Calculated properties

* ordered CdSe0.2Te0.8 (Imm2), (010)-oriented surface, d_slab = 11.3 Å: PBEsol+D3 E_vac − E_VBM 5.25 eV
* V2AgO6 (P-1), (100)-oriented surface, d_slab = 13.8 Å: HISS (remark: doubtful) E_vac − E_VBM 8.47 eV
* KTe (P63/mmc), (11-20)-oriented surface, d_slab = 11.1 Å: HSE06 E_vac − E_VBM 4.12 eV
* Ba2ThCu2Se5 (C2/m), (010)-oriented surface, d_slab = 6.3 Å: HSEsol E_vac − E_VBM 4.37 eV
* double perovskite Sr2YTaO6, (010)-oriented surface, d_slab = 5.9 Å: LDA E_vac − E_VBM 4.86 eV
* Ga4GeSb2Te (I-42m), (100)-oriented surface, d_slab = 15.1 Å: HISS E_vac − E_VBM 4.67 eV
* MgSnSb2 (I-42d), (110)-oriented surface, d_slab = 6.9 Å: LDA E_vac − E_VBM 4.91 eV
* beta-RbCrCl3, (110)-oriented surface, d_slab = 12.0 Å: r2SCAN+rVV10 (remark: not the ground state) E_vac − E_VBM 3.91 eV
* CaCoTeO5 (C2/c), (010)-oriented surface, d_slab = 9.2 Å: r2SCAN E_vac − E_VBM 4.71 eV
* TlHfS2F (P21/m), (010)-oriented surface, d_slab = 5.5 Å: HLE16 E_vac − E_VBM 6.68 eV
* PtSiS, (100) film, about 9 Å thick, with Te for the outermost S: MS-B86bl E_vac − E_VBM 4.57 eV
* HfSSe (C2/m), 2D slab, 3 ML: LDA E_vac − E_VBM 5.98 eV
* Al2SbBi (I-42d), (110)-oriented surface, d_slab = 4.4 Å: PBEsol E_vac − E_VBM 4.90 eV
* KGeTe3 (P-1), (001) surface, 19.6 Å film: PBEsol E_vac − E_VBM 3.77 eV
* Ca4BiTe2Br (I4/mmm), (100)-oriented surface, d_slab = 9.4 Å: r2SCAN E_vac − E_VBM 4.01 eV
* NaAg4Cl5 (I4/mmm), (100)-oriented surface, d_slab = 7.7 Å: HSE06 E_vac − E_VBM 6.52 eV
* Ag2SnTe3 (Cmc21), (110)-oriented surface, d_slab = 20.2 Å: PBEsol E_vac − E_VBM 4.89 eV
* SrSn2Se3, (010) surface slab, ≈11-Å-thick layer with the outermost Se substituted by S, indices in the ordered crystal's lattice basis: HSE06 E_vac − E_VBM 4.53 eV
* BaCu2S2 (Pnma), (001)-oriented surface, d_slab = 5.1 Å: r2SCAN E_vac − E_VBM 3.79 eV
* RhTeBr (P21/m), 2D slab, 2 ML: HSE06+D3 E_vac − E_VBM 6.37 eV
* Rb2N3I (P4/mbm), (100) surface, 12.4 Å film: HSE06 E_vac − E_VBM 6.02 eV
* Cd5S2Se3 (Imm2), (100) surface, 4.2 Å film: PBEsol E_vac − E_VBM 5.80 eV
* Ba2CuGe2O7 (P-421m), (100) surface, 4.2 Å film: r2SCAN E_vac − E_VBM 4.90 eV
* Ga3PAs2 (C2), (100)-oriented surface, d_slab = 5.9 Å: PBEsol E_vac − E_VBM 5.09 eV
* MgCdHg3Te5 (Imm2), (010)-oriented surface, d_slab = 9.2 Å: AM05 E_vac − E_VBM 5.07 eV
* M-type GdTaO4 (C2/c), (110) surface, 9.6 Å film: r2SCAN E_vac − E_VBM 5.40 eV
* ordered LiBr0.5I0.5 (Cm), (010)-oriented surface, d_slab = 4.3 Å: HSE06 E_vac − E_VBM 7.63 eV
* roterbärite (CuPdBiSe3), (010)-oriented surface, d_slab = 11.9 Å: PBEsol E_vac − E_VBM 5.12 eV
* Fe2P2O7 (C2/m), (010)-oriented surface, d_slab = 8.0 Å: PBEsol (remark: doubtful: the cells may differ in a second way, such as a distortion that only some of them made, so their differences needn't come from the stated change) E_vac − E_VBM 4.84 eV
* Li2Ba2SbBi (P-6m2), (11-20)-oriented surface, d_slab = 4.9 Å: LDA E_vac − E_VBM 3.03 eV
* K2NiF6 (Fm-3m), (110)-oriented surface, d_slab = 8.6 Å: r2SCAN+rVV10 E_vac − E_VBM 8.57 eV
* CuHg2BS4 (I-4), (100) surface, 5.4 Å film: PBEsol E_vac − E_VBM 5.50 eV